We ran r2SCAN+rVV10 with HSE06 band edges on osmium(0001) bonded to spinel-structured zinc gallate (001) and found that its Schottky barrier to the conduction band is 1.24 eV. We ran r2SCAN+rVV10 on Ru(0001) on Ca-ended CaSnO3(010) (orthorhombic perovskite structure) and found that its metal–substrate distance is 2.37 Å. We ran r2SCAN+rVV10 on niobium(110) bonded to FeB-structured titanium monosilicide (110) (remark: this method failed its lab check) and found that its separation work is 3.53 J m-2, its metal–substrate work of adhesion W$_a$ (not exceeding 2σ_metal) is 3.53 J m-2 and its wetting angle is 65 degrees. We ran r2SCAN+rVV10 with HSE06 band edges on hafnium disulfide/MoSSe bilayer and found that its conduction band lineup (HfS$_2$ measured from MoSSe) is -1.193 eV. We ran r2SCAN+rVV10 with HSE06 band edges on the V$_2$MoO$_8$(010)/tin sesquisulfide (101) interface and found that its valence band lineup (V$_2$MoO$_8$ measured from Sn$_2$S$_3$) is -1.72 eV and its conduction band lineup (V$_2$MoO$_8$ measured from Sn$_2$S$_3$) is -0.99 eV. We ran r2SCAN+rVV10 on Fd-3m Ge(100) on Cmc21 SrBi2Ta2O9(100) and found that its shortest film–substrate distance is 1.84 Å and its interface dipole potential is -0.58 eV. When P6/mmm BaAg5(10-10) on R-3m KLaS2(10-14) is calculated with r2SCAN+rVV10, the shortest film–substrate distance is 2.51 Å and the interface dipole potential is 1.00 eV. When the FeZn$_{13}$/gallium nitride (10-10) metal-semiconductor junction is calculated with r2SCAN, the interface energy is 1.30 J m-2. When gallium antimonide/InAs$_{1-x}$Sb$_x$ (x = 0.5), coherently strained to (001)-oriented InAs$_{0.5}$Sb$_{0.5}$ is calculated with HSE06+SOC, the valence band lineup (GaSb measured from InAs$_{0.5}$Sb$_{0.5}$) is 0.321 eV and the computed energy gap of GaSb is 0.142 eV. We ran r2SCAN+rVV10 on monolayer indium monoselenide in contact with tungsten(111) (remark: the sheet didn't stay whole) and found that its rigid work of separation is 3.609 J m-2, its interlayer spacing at the contact is 1.695 Å, its contact work function is 4.222 eV and its ΔE$_{vac}$ on adding the sheet is 0.943 eV. When a film of barium tritelluride (001) on cadmium tin phosphide (100) is calculated with r2SCAN+rVV10, the ideal work of separation (W$_{sep}$) is 0.75 J m-2, the shortest film–substrate distance is 2.50 Å and the interface dipole potential is 0.25 eV. We ran r2SCAN with HSE06 band edges on the Nb$_3$Pt/4H-SiC(000-1) metal-semiconductor junction (remark: this method failed its lab check) and found that its Schottky barrier to the conduction band is 1.10 eV and its Schottky barrier to the valence band is 2.03 eV. We ran r2SCAN+rVV10 with HSE06 band edges on the MgBe$_2$N$_2$(0001)/boron subphosphide (0001) interface and found that its valence band lineup (MgBe$_2$N$_2$ measured from B$_6$P) is -3.91 eV and its conduction band lineup (MgBe$_2$N$_2$ measured from B$_6$P) is -1.68 eV. When monolayer bismuth oxybromide in contact with gold(111) is calculated with r2SCAN+rVV10, the rigid work of separation is 0.383 J m-2, the interlayer spacing at the contact is 3.166 Å, the contact work function is 5.330 eV and the ΔE$_{vac}$ on adding the sheet is -0.565 eV. When a film of lithium(110) on Pd$_{16}$S$_7$(110) is calculated with r2SCAN+rVV10, the ideal work of separation (W$_{sep}$) is 2.81 J m-2, the shortest film–substrate distance is 2.18 Å and the contact potential difference is -2.19 eV. When the ScNiGa$_2$/6H-SiC(0001) metal-semiconductor junction is calculated with r2SCAN, the interface energy is 1.71 J m-2. We ran r2SCAN+rVV10 on a film of LaMg$_3$(100) on Bi$_2$Te$_2$S(0001) (remark: this method failed a lab check: work of separation) and found that its ideal work of separation (W$_{sep}$) is 1.76 J m-2. When Mn in place of Ga or In at the interface of In0.25Ga0.75N on GaN(0001) (2.85×10¹⁴ per cm²) is calculated with r2SCAN (remark: a nearly equal site gives another shift), the energy difference ΔE (Ga site in the bulk-like region of GaN minus main interfacial site) is 0.17 eV, the ΔE vs. main interface site (replacing Ga, GaN atomic layer 5) is 0.17 eV, the site energy for Ga-site substitution in the third atomic plane of GaN (referenced to the main interfacial site) is 0.15 eV, the energy on the Ga site in the first atomic layer of GaN relative to the main interface site is 0.10 eV, the energy at the In site in the second atomic layer of In$_{0.25}$Ga$_{0.75}$N relative to the main interface site is 0.10 eV and the energy at the Ga site in the second atomic layer of In$_{0.25}$Ga$_{0.75}$N relative to the main interface site is 0.00 eV. We ran r2SCAN+rVV10 with HSE06 band edges on the scandium(III) sulfide (001)/K$_2$Pt(110) interface and found that its valence band lineup (Sc$_2$S$_3$ measured from K$_2$Pt) is -0.16 eV and its conduction band lineup (Sc$_2$S$_3$ measured from K$_2$Pt) is -0.05 eV. We ran r2SCAN+rVV10 on P-6m2 WC(10-10) on I-42d AgGaSe2(110) and found that its shortest film–substrate distance is 1.94 Å and its interface dipole potential is 1.04 eV. We ran r2SCAN on C49-TiSi$_2$(131)/Si(111) interface with Pt substituted for Ti (0.65×10¹⁴ per cm²) (remark: another sort of site lies lower; an idealized interface; this method failed its lab check) and found that its energy change on moving the dopant from bulk C49-TiSi$_2$ to the interface is -2.47 eV and its Schottky barrier height change for electrons relative to the clean interface is -0.06 eV. When Cmcm Hf3AlN(001) on P21/m ZrTe3(001) is calculated with r2SCAN+rVV10, the ideal work of separation (W$_{sep}$) is 2.31 J m-2, the shortest film–substrate distance is 2.80 Å and the contact potential difference is -1.26 eV. We ran HSE06+SOC on In0.0625Al0.4375Ga0.5N/GaN on GaN(10−10) and found that its conduction band lineup (GaN measured from In$_{0.0625}$Al$_{0.4375}$Ga$_{0.5}$N) is -0.269 eV, its computed energy gap of In$_{0.0625}$Al$_{0.4375}$Ga$_{0.5}$N is 3.730 eV and its computed energy gap of GaN is 3.222 eV. We ran r2SCAN+rVV10 with HSE06 band edges on the potassium iodide (100)/silicon(100) interface and found that its valence band lineup (KI measured from Si) is -1.63 eV and its conduction band lineup (KI measured from Si) is 1.96 eV. When Cmcm NiB(010) on I-4 ZnGa2S4(100) is calculated with r2SCAN+rVV10 with HSE06 band edges (remark: this method failed a lab check: a barrier's change between two metals on one substrate), the Schottky barrier to the conduction band is 1.86 eV and the Schottky barrier to the valence band is 1.71 eV. When K$_x$Ag$_{1-x}$SbO$_3$ (x = 0.5)/KTa$_x$Nb$_{1-x}$O$_3$ (x = 0.25), coherently strained to (001)-oriented K$_{0.5}$Ag$_{0.5}$SbO$_3$ is calculated with a dielectric-dependent hybrid+SOC, the valence band lineup (K$_{0.5}$Ag$_{0.5}$SbO$_3$ measured from KTa$_{0.25}$Nb$_{0.75}$O$_3$) is 0.495 eV, the computed energy gap of K$_{0.5}$Ag$_{0.5}$SbO$_3$ is 1.126 eV and the computed energy gap of KTa$_{0.25}$Nb$_{0.75}$O$_3$ is 3.087 eV. We ran r2SCAN+rVV10 on a film of AlInP$_2$(112) [zincblende (110)] on AgScO$_2$(0001) and found that its ideal work of separation (W$_{sep}$) is 1.68 J m-2, its shortest film–substrate distance is 1.80 Å and its interface dipole potential is 2.39 eV. When potassium tantalate/potassium niobate, coherently strained to (001)-oriented KTaO$_3$ is calculated with a dielectric-dependent hybrid+SOC (remark: this method failed a lab check: barrier for electrons), the conduction band lineup (KNbO$_3$ measured from KTaO$_3$) is -0.663 eV. We ran r2SCAN+rVV10 on a film of bcc tungsten(110) on hexagonal cadmium sulfide (10-10) and found that its shortest film–substrate distance is 2.42 Å and its interface dipole potential is 0.46 eV. We ran r2SCAN+rVV10 with HSE06 band edges on Pnma ZrGe(001) on Pnma YCuS2(101) (remark: this method failed a lab check: a barrier's change between two metals on one substrate) and found that its Schottky barrier to the conduction band is 0.84 eV and its Schottky barrier to the valence band is 1.81 eV. We ran a dielectric-dependent hybrid+SOC on SrZr$_x$Hf$_{1-x}$O$_3$ (x = 0.25)/BiSc$_x$In$_{1-x}$O$_3$ (x = 0.75), coherently strained to (001)-oriented SrZr$_{0.25}$Hf$_{0.75}$O$_3$ (remark: this method failed a lab check: barrier for electrons) and found that its conduction band lineup (BiSc$_{0.75}$In$_{0.25}$O$_3$ measured from SrZr$_{0.25}$Hf$_{0.75}$O$_3$) is -1.648 eV. When the molybdenum trioxide (100)/cesium tellurium bromide (100) interface is calculated with r2SCAN+rVV10 with HSE06 band edges, the valence band lineup (MoO$_3$ measured from Cs$_2$TeBr$_6$) is -2.46 eV and the conduction band lineup (MoO$_3$ measured from Cs$_2$TeBr$_6$) is -1.70 eV.